At the transition-state theory on rev-vdW-DF2//r2SCAN+rVV10 level, the reaction Ru(PhEt)(Et-chd·H)* + H2 → RuH(PhEt)* + Et-chd·H2 on O-Ru(PhEt)(Et-chd·H)* on a-HfO₂ (6.7 OH per nm²), formed by reaction of Ru(PhEt)(Et-chd) with O-H* (lateral cell area 1.19 nm², under 10 Pa of gas) (remark: not checked against measurements; a lower path may exist; one patch of a glass that a learned potential made; the precursor's own reaction is doubtful; the saddle may be that of another motion) shows a log10(net TOF / s⁻¹) at 150 °C, without competing reactions of -9.3, a log10(net TOF / s⁻¹) at 250 °C, without competing reactions of -6.9, a log10(net TOF / s⁻¹) at 350 °C, without competing reactions of -5.3 and a log10(net TOF / s⁻¹) at 450 °C, without competing reactions of -4.2.